Computed values

Task: estimate the GW (G0W0 from PBEsol) result for AgAlSTe (No. 24).
Answer: calculated band gap 1.84 eV

Task: estimate the r²SCAN result for CoNiAl2 (No. 8).
Answer: volume per atom 11.8 Å3/atom